With HISS, we obtain for phosphorus replacing oxygen in sapphire (Al$_2$O$_3$) (μ$_{tot}$(q = +5) = 0 μB, μ$_{tot}$(q = +4) = 1 μB) (remark: it has rearranged away from the named sites; an unsure charge correction; such barriers missed their lab check, and real ones can be far lower) a classical capture barrier from the configuration-coordinate curves (hole capture at charge +4) of 0.31 eV and a Marcus capture barrier (hole capture at charge +4) of 0.31 eV.
With r²SCAN, we obtain for a substitutional chromium dopant in Ge (μ$_{tot}$(q = -1) = 3 μB, μ$_{tot}$(q = -2) = 4 μB) (remark: the carrier changes its orbital on the way; one charge would lose its carrier to a band; this level is far from its measurements; from an extrapolated curve; such barriers missed their lab check, and real ones can be far lower) a classical capture barrier from the configuration-coordinate curves (electron capture at charge -1) of 0.93 eV.